Within r²SCAN, ScGa$_2$AlN$_4$ (scandium gallium aluminum nitride) (#82) is found to have an a-axis length of 4.558 Å, a c of 9.127 Å, a ρ$_{calc}$ of 4.684 g/cm³ and a mean nearest-neighbour (NN) spacing of 1.940 Å.